BaAg2 [P6/mmm], r2SCAN structure | LAK + Boltzmann transport with a constant mean free path (remark: the same calculation in r2SCAN missed its lab check) | normal Hall coefficient at 295 K (low field along a, negative for n-type conduction) -8.12 ×10⁻¹⁰ m³/C | ordinary part of the weak-field Hall coefficient at 295 K for H//c (R_H < 0 if electron-like) -7.64 ×10⁻¹⁰ m³/C | orientationally averaged weak-field ordinary Hall coefficient at 295 K -7.96 ×10⁻¹⁰ m³/C